Simulation summary

| Formula | System | Method | Remark | Initial-state Ga 1s binding-energy shift (relative to its element's mean in the defect-free film) [eV] | Initial-state Ga 1s binding-energy shift (relative to the same atom without the defect) [eV] |
|---|---|---|---|---|---|
| amorphous InGaO_x (In/Ga = 1/5) | Ga atom (bonded to 4 O; 3.25 Å from the defect) at interstitial H (charge -1; as H on metal; nearest metals Ga at 1.5 Å, Ga at 2.2 Å, Ga at 2.6 Å, Ga at 3.2 Å and Ga at 3.3 Å) | r2SCAN meta-GGA | not checked against measurements; a learned potential made the glass; usually not the lowest form at this charge; without the cell's charged background, about 0.2 eV higher per unit of positive charge; with the core hole its sign may differ | -0.14 | -0.03 |
| amorphous GaZnO_x (Ga/Zn = 1/1) | Ga atom (bonded to 4 O; 3.39 Å from the defect) at an O vacancy (charge 0; the missing O was bonded to 2 Ga and 1 Zn; nearest metals Ga at 1.4 Å, Zn at 1.9 Å, Ga at 2.0 Å, Ga at 3.3 Å and Ga at 3.4 Å) | r2SCAN meta-GGA | not checked against measurements; a learned potential made the glass; with the core hole its sign may differ | 0.74 | 0.11 |
| amorphous Ga-Zn oxide (Ga:Zn = 5:1) | Ga atom (bonded to 5 O; 3.63 Å from the defect) at an O vacancy holding one H (charge -1; as H on metal; the missing O was bonded to 2 Ga and 1 Zn; nearest metals Ga at 1.4 Å, Ga at 1.8 Å, Zn at 2.8 Å, Ga at 3.2 Å and Ga at 3.3 Å) | r2SCAN meta-GGA | not checked against measurements; a learned potential made the glass; metals trap two of the electrons; without the cell's charged background, about 0.2 eV higher per unit of positive charge; with the core hole its sign may differ | -0.04 | -0.05 |